compound & symmetry & system & theory & remark & 295 K resistivity of a square nanowire, 5 nm × 5 nm cross-section [μΩ-cm] & 295 K resistivity of a square nanowire, 10 nm × 10 nm cross-section [μΩ-cm] & 295 K resistivity of a square nanowire, 20 nm × 20 nm cross-section [μΩ-cm] \\
\hline
orthorhombic LiRh$_{3}$ & Imm2 & monocrystalline with (011) top facet, current flow in the plane of that facet and normal to [100], zero surface specularity & r²SCAN + a Boltzmann size-effect model & not checked against measurements; its bulk resistivity comes from a calculation that missed its lab check & 36.3 & 26.5 & 21.6 \\